Computed values

amorphous InGaZnO4 quenched at 270 K/ps, O atom (neighbours Zn at 2.01 Å (which has 4 O), Zn at 2.05 Å (4 O), Zn at 2.05 Å (4 O), In at 2.19 Å (6 O)), defect-free quenched configuration #5, spectral broadening 1 eV, measured ZnO peak used as the energy calibration standard
functional: r2SCAN with half a core hole
remark: such values missed their lab check; a learned potential made the glass
onset energy of the oxygen K-edge NEXAFS spectrum at the 0.25 Mb level: 531.25 eV
O K-edge XAS centroid (528–548 eV): 538.58 eV
energy of the 1st of 3 peaks in the oxygen K-edge X-ray absorption spectrum: 534.4 eV
photon energy of O K-edge absorption peak 2 of 3: 537.3 eV
O K-edge XANES peak position (peak 3 of 3): 541.5 eV

amorphous ternary oxide containing indium and zinc in a mole ratio of 5 to 1, O atom (neighbours In at 2.15 Å (which has 5 O), In at 2.19 Å (5 O), In at 2.23 Å (5 O), In at 2.62 Å (5 O); 1.94 Å from the defect) at an O vacancy (charge 0; the missing O was bonded to 4 In; nearest metals In at 2.0 Å, In at 2.1 Å, In at 2.3 Å, In at 2.4 Å and In at 3.5 Å), smeared by 1 eV, energy axis anchored to the peak position measured for ZnO
functional: LAK with a full core hole on r2SCAN geometries
remark: such values missed their lab check; a learned potential made the glass; it may ionize in a larger cell
onset energy of the oxygen K-edge NEXAFS spectrum at the 0.25 Mb level: 530.81 eV
O K-edge XAS centroid (528–548 eV): 537.69 eV
energy of the 1st of 2 peaks in the oxygen K-edge X-ray absorption spectrum: 532.8 eV
photon energy of O K-edge absorption peak 2 of 2: 538.1 eV

amorphous ternary oxide containing gallium and zinc in a mole ratio of 5 to 1, O atom (neighbours Ga at 1.83 Å (which has 4 O), Ga at 1.89 Å (5 O), Ga at 1.93 Å (3 O); 3.0 Å from the defect) at an O vacancy (charge 0; the missing O was bonded to 3 Ga; nearest metals Ga at 1.5 Å, Ga at 1.6 Å, Ga at 2.3 Å, Ga at 3.4 Å and Ga at 3.4 Å), smeared by 1 eV, energy axis anchored to the peak position measured for ZnO
functional: r2SCAN with a full core hole
remark: such values missed their lab check; a learned potential made the glass
onset energy of the oxygen K-edge NEXAFS spectrum at the 0.25 Mb level: 532.97 eV
O K-edge XAS centroid (528–548 eV): 539.01 eV
energy of the 1st of 3 peaks in the oxygen K-edge X-ray absorption spectrum: 534.9 eV
photon energy of O K-edge absorption peak 2 of 3: 539.8 eV
O K-edge XANES peak position (peak 3 of 3): 546.7 eV

amorphous ternary oxide containing indium and zinc in a mole ratio of 1 to 2, O atom (of a hydroxyl; neighbours Zn at 1.95 Å (which has 4 O), Zn at 1.99 Å (4 O), Zn at 2.04 Å (4 O); H at 1.030 Å; 1.03 Å from the defect) at interstitial H (charge +1; as a hydroxyl; nearest metals Zn at 2.4 Å, Zn at 2.6 Å, Zn at 2.6 Å, Zn at 2.6 Å and Zn at 2.7 Å), smeared by 1 eV, energy axis anchored to the peak position measured for ZnO
functional: r2SCAN with a full core hole
remark: such values missed their lab check; a learned potential made the glass; the structure isn't a minimum in HSE06
onset energy of the oxygen K-edge NEXAFS spectrum at the 0.25 Mb level: 533.47 eV
O K-edge XAS centroid (528–548 eV): 539.93 eV
energy of the 1st of 3 peaks in the oxygen K-edge X-ray absorption spectrum: 535.6 eV
photon energy of O K-edge absorption peak 2 of 3: 540.3 eV
O K-edge XANES peak position (peak 3 of 3): 543.2 eV